First-principles data

Ti₃W(001) surface (space group Cmcm, orthorhombic), 6.6 Å thick | WC | density of states within about 0.2 eV of the Fermi level: 1.560 states/eV per atom
LaScNiP2 (space group P63mc), (10-10) surface, 6.9 Å film | DFT-PBEsol | work function: 3.35 eV
shandite-type Ni₃In₂Se₂, point defect Te_Se, substituted fraction x = 1/8 | vdW-DF-C09 (remark: doubtful: it includes the strain energy of another functional's geometry) | substitution energy: 0.78 eV
BaAg₂In₂ (space group Cmme, orthorhombic), point defect Cs_Ba, substituted fraction x = 1/6 | HSE12s | density of states within about 0.4 eV of the Fermi level: 0.536 states/eV per atom
Zr₄TiIn₃ (space group I4/mmm, tetragonal) | DFT (LDA) (remark: doubtful: it includes the strain energy of another functional's geometry) | formation energy: -0.31 eV/atom
TiTaW₂ (space group P4mm, tetragonal), neutral point defect Hᵢ, supercell of 32 atoms | r2SCAN+SOC | density of states within about 0.4 eV of the Fermi level: 0.971 states/eV per atom
La₂AlSi(110) surface (space group P2₁/m, monoclinic), 10.0 Å thick | DFT-PBEsol | density of states within about 0.2 eV of the Fermi level: 0.744 states/eV per atom
PdTe2 (space group P-3m1), In substituting for Pd, 1 in 9 | DFT-PBEsol | substitution energy: 1.11 eV
Nb5Ga3, (101) film, about 11 Å thick | DFT (r2SCAN) | work function: 3.96 eV
cotunnite PbCl₂(001) surface (space group Pnma, orthorhombic), 14.9 Å thick | DFT-PBEsol | electron affinity: 4.29 eV
Pt2PdB (space group Cmcm), (110) surface, 9.7 Å film | DFT (r2SCAN) | density of states within about 0.2 eV of the Fermi level: 0.548 states/eV per atom
Zr₅CSb₃ (space group P6₃/mcm, hexagonal), neutral point defect Vac_Zr (17-fold site), 36-site supercell, all Δμ = 0 relative to the elemental phases | DFT-PBEsol | formation energy: 2.97 eV
AuAl(100) surface (space group Pnma, orthorhombic), 6.2 Å thick | hybrid DFT (HSE06) | density of states within about 0.2 eV of the Fermi level: 0.273 states/eV per atom
BaSrPtZn(11-20) surface (space group R3m, rhombohedral), 4.4 Å thick | r2SCAN+SOC | density of states within about 0.2 eV of the Fermi level: 0.366 states/eV per atom
MnFe₄Ni₅(101) surface (space group P4/m, tetragonal), 8.9 Å thick | MEAM (force field) | surface energy: 2.35 J/m2
Nb6Mo5Al (space group Immm), (001) surface, 13.6 Å film | r2SCAN+SOC | density of states within about 0.2 eV of the Fermi level: 0.780 states/eV per atom